Simulation summary

DFT (PBEsol) run on Pd-Pt compound PdPt2 [P-3m1], keeping the PdNi2 lattice finished: mean nearest-neighbor separation = 2.526 Å, average Pt-site bond length (12 nearest neighbors) = 2.574 Å
PBE+D3(BJ) run on TaMoS4 (tantalum molybdenum sulfide) [Pm], +2.4% biaxial strain parallel to (001), zero out-of-plane strain finished: mean nearest-neighbor separation = 2.439 Å, shortest Mo–X distance (X in the first shell) = 2.433 Å, first-shell Mo bond distance (max.) = 2.438 Å
r²SCAN+D3(BJ) run on In3SbTe6 [R3m], keeping the Bi3SbTe6 lattice finished: mean nearest-neighbor separation = 2.986 Å, average In-site bond length (6 nearest neighbors) = 3.054 Å
DFT (PBEsol) run on Ru-Cu compound RuCu [Pm-3m], keeping the NiCu lattice finished: mean nearest-neighbor separation = 2.415 Å, average Ru-site bond length (8 nearest neighbors) = 2.415 Å
DFT (PBE) run on PbNbCSn [P3m1], under 1 GPa pressure finished: mean nearest-neighbor separation = 2.319 Å
DFT (PBE) run on K2La2Hf3O10 (potassium lanthanum hafnium oxide) [I4/mmm], keeping the K2La2Ti3O10 lattice finished: mean nearest-neighbor separation = 2.089 Å, first-shell ⟨d⟩ at the Hf site = 1.956 Å
DFT (PBEsol) run on W-Mo compound WMo [R-3m], keeping the NbMo lattice finished: mean nearest-neighbor separation = 2.708 Å, average W-site bond length (6 nearest neighbors) = 2.708 Å
DFT (PBE) run on KRb3Ni2O4 (potassium rubidium nickel oxide) [Amm2], +2.4% biaxial strain parallel to (001), zero out-of-plane strain finished: mean nearest-neighbor separation = 2.167 Å, shortest O–X distance (X in the first shell) = 1.699 Å, first-shell O bond distance (max.) = 1.704 Å
DFT (PBEsol) run on BaCaNb2O6 (barium calcium niobium oxide) [P4/mmm], keeping the SrCaNb2O6 lattice finished: mean nearest-neighbor separation = 2.149 Å, average Ba-site bond length (12 nearest neighbors) = 2.867 Å
DFT (PBEsol) run on palladium disulfide [Pa-3], keeping the PdSe2 lattice finished: mean nearest-neighbor separation = 2.252 Å, average S-site bond length (4 nearest neighbors) = 2.482 Å
DFT (PBEsol) run on CdPbTe2 [P-4m2], on the lattice of CdHgTe2 finished: mean nearest-neighbor separation = 2.763 Å, average Pb-site bond length (4 nearest neighbors) = 2.954 Å
DFT (PBE) run on ReMoO5 (rhenium molybdenum oxide) [Cc], +2% biaxial strain parallel to (100), zero out-of-plane strain finished: mean nearest-neighbor separation = 1.908 Å, shortest Re–X distance (X in the first shell) = 1.866 Å, first-shell Re bond distance (max.) = 2.095 Å